When cadmium metaarsenate [P-31m] is calculated with PBE (remark: doubtful: it includes the strain energy of another functional's geometry), the formation energy is -1.05 eV/atom.
When a sheet of NbWS3Se [C2/m] (2 layers) is calculated with rev-vdW-DF2, the calculated band gap is 0.00 eV.
We ran PBE on NbZrHfN3 [Imm2] and found that its formation energy is -1.53 eV/atom.
When the (010) surface plane of GeSc2SeTe3 [Imm2] (thickness t = 11.6 Å) is calculated with LDA (remark: doubtful: it includes the strain energy of another functional's geometry), the surface energy is 0.39 J/m2.
We ran PET-MAD-S 1.6 (machine-learned potential) on CsCl-type WTa and found that its shear modulus (Hill average) is 57.65 GPa, its Young's modulus (Hill average) is 156.8 GPa, its energy of mixing from Ta and W in the Im-3m structure is -81.31 meV/atom, its Poisson's ratio (Hill average) is 0.360, its longitudinal speed of sound in a polycrystal is 3.828 km/s and its transverse speed of sound in a polycrystal is 1.791 km/s.
We ran LDA on V_Te[0] (next to 3 As and 3 Ge) in Ge2SbAsTe5 [P3m1] (36-atom simulation cell, with respect to the elemental phases) (remark: doubtful: it includes the strain energy of another functional's geometry) and found that its formation energy is 2.44 eV.
We ran PBE on beta-AlGaO3 [C2/m] and found that its energy of mixing from Ga2O3 and Al2O3 in the C2/m structure is 18.02 meV/atom.
We ran SevenNet-l3i5 (machine-learned potential) on Ba_Sr in TaTiSr2O6 [P4/mmm] (substitution level 1/8) and found that its substitution energy is 0.17 eV.